* CuSbSe (space group P2$_{1}$3, no. 198), tin dopant on an antimony site (SnSb), 1 in 8: r²SCAN unit cell dimension a 6.300 Å, average distance from the dopant site to its 4 nearest neighbors 2.723 Å, volume change per atom -0.156 %
* As$_{7}$SbSc$_{10}$Se$_{2}$ (space group Pm, no. 6): PBEsol average volume per atom 20.2 Å^3/atom
* RuTlTeO6 (space group P312), (11-20) surface, 10.5 Å film: HSE06 DOS within ~0.2 eV of E$_{F}$ 0.065 states/eV per atom, maximum atom-resolved spin moment 0.535 μ_B
* Pb2SnS3 (space group Imm2), (100) surface, 8.3 Å film: PET-OMat-S (machine-learned potential) γ$_{surf}$ 0.21 J/m2